Computed values

K2VMo7S16 [P1, no. 1] by r2SCAN meta-GGA -> calculated band gap Eg 0.2 eV
Ba26YPO26 [Fm-3m, no. 225] by r²SCAN0 -> calculated band gap Eg 2.9 eV
Ga2GeTe [I-42d, no. 122] by HSE06 hybrid DFT -> calculated band gap Eg 1.1 eV
Mg2Ge3O8 [P4332, no. 212] by HSE06 hybrid DFT -> calculated band gap Eg 5.4 eV
Ir2SbP3 [P21] by r²SCAN+rVV10 -> calculated band gap Eg 0.8 eV
Na3LiMo6Se8 [P-1, no. 2] by HSE06 hybrid DFT -> calculated band gap Eg 1.8 eV
Rb8Hg4InVSi2Te16 [P-42m, no. 111] by r²SCAN+rVV10 -> calculated band gap Eg 0.6 eV
Ca3Zn3Sb4 [I-43d] by HSE06 hybrid DFT -> calculated band gap Eg 1.0 eV